Simulation summary

The (001) surface of PbZrO$_{3}$ (P2$_{1}$/c) (11.3 Å thick) was studied in DFT-PBEsol, where its computed minimum direct energy gap equals 3.094 eV.

An aluminum substitutional on silicon (Al$_\text{Si}$) in Zr$_{5}$Si$_{3}$ (P$\bar{3}$1m) (substitution level 1/18) was studied in DFT-r2SCAN, where its substitution energy E$_{sub}$ equals 1.24 eV.

Within DFT-PBEsol, AgZn$_{2}$GaSe$_{4}$ (Fmm2) is found to have a harmonic mean of the directional hole effective masses of 0.203 m₀.

Within PBEsol+DMFT, Ba$_{3}$SrCa$_{2}$Tc$_{2}$O$_{12}$ (P$\bar{4}$) is found to have a maximum dynamically screened moment of a d shell in the paramagnetic state of 0.701 Bohr magnetons, a maximum instantaneous local moment of a d shell of 1.752 Bohr magnetons and a mass enhancement m*/m of 1.570.

Within DFT-PBEsol, K$_{3}$ScF$_{6}$ (C2/m) is found to have a cell volume per atom of 17.3 A^3/atom.

A neutral vacancy on the antimony sublattice (v$_\text{Sb}$) in Ti$_{6}$VSb$_{2}$ (P$\bar{6}$2m) (27-atom supercell) was studied in DFT-PBEsol, where its DOS within ~0.4 eV of E$_{F}$ equals 1.120 states/eV per atom.

Within r2SCAN+D3(BJ), a freestanding sheet of LaTlI (P$\bar{3}$m1) (2-layer-thick film) is found to have a VBM depth below vacuum of 4.08 eV.

The (100) surface of Rh$_{5}$Ge$_{3}$ (Pbam) (13.5 Å thick) was studied in DFT-r2SCAN, where its E$_{vac}$ − E$_{F}$ equals 4.52 eV.

Within PET-OMat-S (machine-learned potential), Hf$_{5}$Zn (Cmmm) is found to have a K$_{0}$ of 94 GPa.

A germanium substitutional on aluminum (Ge$_\text{Al}$) (4-fold site) in theta-Al$_{2}$O$_{3}$ (C2/m) (substitution level 1/24) was studied in DFT (LDA), where its computed largest spacing between adjacent energy levels near the Fermi level equals 3.044 eV and its computed energy gap between occupied and unoccupied states equals 0.119 eV. In the lab, undoped Al2O3 (θ, C2/m) shows a band gap of 7.4 eV.

Zn substituting for Al (site 1 of 2) in ScInAl2N4 (Pmm2) (1 in 8) was studied in DFT-PBEsol, where its computed largest spacing between adjacent energy levels near the Fermi level equals 1.188 eV and its computed energy gap between occupied and unoccupied states equals 0.000 eV.

Within DFT-PBEsol, the (010) surface of Y$_{6}$RuRh$_{5}$ (Cmmm) (14.3 Å thick) is found to have a specific surface energy of 1.47 J m-2.

Sc$_{5}$SiTe$_{5}$ (C2/m) was studied in r2SCAN+SOC, where its computed E$_{g}$ equals 0.00 eV.

Within DFT-r2SCAN, a phosphorus substitutional on arsenic (P$_\text{As}$) (site 3 of 7) in In$_{6}$GaAs$_{7}$ (Cm) (substitution level 1/21) is found to have an a-axis length of 7.399 angstrom, a unit-cell edge length b of 4.271 angstrom, a c-axis length of 24.52 angstrom, an average of the 4 shortest interatomic distances from the doping site of 2.568 angstrom and a volumetric strain based on volume per atom of -0.533 %.

Substitutional gallium (Ga$_\text{Cr}$) in Cr (Im$\bar{3}$m) (substitution level 1/32) was studied in DFT-r2SCAN, where its DOS within ~0.4 eV of E$_{F}$ equals 0.642 states/eV per atom.

Within r2SCAN+SOC, the (100) surface of LaPtRhGe2 (P4/nmm) (4.3 Å film) is found to have an E$_{vac}$ − E$_{F}$ of 3.90 eV.